When orthorhombic Bi₂Se₂S (Pnma) is calculated with r2SCAN+rVV10, the hole density of states mass is 1.5 m_e, the effective density of valence states at 300 K is 4.6e+19 per cm³ and the distance to the next valence band is 0.10 eV. When tetragonal Au₃SrGe (I4mm) is calculated with r2SCAN, the energy of formation is -0.5 eV/atom. When monoclinic Ni₃Y₃Ge (C2/m) is calculated with r2SCAN, the plasma frequency is 2.84 eV, the rms Fermi velocity is 3.00 ×10⁵ m/s, the resistivity times mean free path is 19.6 ×10⁻¹⁶ Ω m², the lowest plasma frequency is 1.89 eV, the highest plasma frequency is 3.78 eV and the resistivity times mean free path along best axis is 11.5 ×10⁻¹⁶ Ω m². When tetragonal Zn₂MoTi (P4/mmm) is calculated with r2SCAN, the interband ε2 (0.5 eV) is 48, the interband ε2 (0.75 eV) is 34, the interband ε2 (1 eV) is 33, the interband ε2 (1.25 eV) is 28, the interband ε2 (1.5 eV) is 28 and the interband ε2 (2 eV) is 26. When tetragonal VHgTl₂Cl₆ (I4/m) is calculated with r2SCAN+U+rVV10, the magnetisation is 0.14 T. We ran r2SCAN+rVV10 on triclinic C₁₀H₈ClCuN₂S (P1̄) and found that its electron mass (at 5° from a) is 4.1 m_e and its electron mass (at 8° from [01−1]) is 10 m_e. When triclinic ZnHg₂RbF₈ (P1̄) is calculated with r2SCAN, the states at Fermi level with spin-orbit coupling is 0.26 per eV per atom. We ran r2SCAN+rVV10 shifted to the HSE06 gap on monoclinic Ga₃RbS₅ (P2₁/c) and found that its refractive index at long wavelengths is 2.15, its electronic permittivity is 4.64, its refractive index at 589 nm is 2.23, its birefringence at long wavelengths is 0.030, its birefringence at 589 nm is 0.035 and its Abbe number is 20. We ran r2SCAN on ScTi5Zn6 (C2/m) and found that its states at the Fermi level per eV per atom of its element (Sc 3d) is 0.40, its states at the Fermi level per eV per atom of its element (Ti 3d) is 0.54 and its states at the Fermi level per eV per atom of its element (Zn 3d) is 0.006. We ran r2SCAN on monoclinic Al₄Ca₃Si₂ (C2/m) and found that its elastic constant (C44) is 43.8 GPa, its elastic constant (C55) is 39.9 GPa, its elastic constant (C66) is 39.5 GPa, its elastic constant (C15) is -18.5 GPa, its elastic constant (C25) is -17.7 GPa and its elastic constant (C35) is -24.3 GPa. We ran r2SCAN on orthorhombic MoNb₂Sb (Ama2) and found that its colour CIELAB (L*) is 82, its colour CIELAB (a*) is -2, its colour CIELAB (b*) is 4 and its colour CIELAB (C*) is 4. We ran r2SCAN on rhombohedral ReV₄ (R3̄m) and found that its interband ε2 (3 eV) is 23 and its interband ε2 (5 eV) is 13.